G0W0@ωB97X-D3(BJ)//ωB97X-D3(BJ) run on gaseous GeMe3(O2CH), name: (formato)trimethylgermane (remark: not checked against measurements) finished: binding energy of occupied level 12, counted from the highest, with levels of like energy grouped = 20.4 eV, binding energy of occupied level 13, counted from the highest, with levels of like energy grouped = 22.4 eV, binding energy of occupied level 14, counted from the highest, with levels of like energy grouped = 23.4 eV, binding energy of occupied level 15, counted from the highest, with levels of like energy grouped = 30.7 eV, binding energy of occupied level 16, counted from the highest, with levels of like energy grouped = 33.1 eV